Calculated properties

According to PET-OMat-S (machine-learned potential), Ba3AsPO8 (R3m) (+4.5% uniaxial strain along [0001]) has a volume of 16.4 Å³ per atom.